Computed values

r2SCAN+rVV10 run on Sc2ZrO4F2 (Pbca) finished: V/N = 11 Å3/atom
DFT (r2SCAN) run on trirutile NiTa₂O₆ finished: formation enthalpy = -2.7 eV per atom
DFT (r2SCAN) run on MnMoO₄ (#109) finished: bulk modulus B0 = 155 GPa
DFT (r2SCAN) run on VCr₂C (#63), (010) facet, nonmagnetic calculation finished: electron work function = 4.5 eV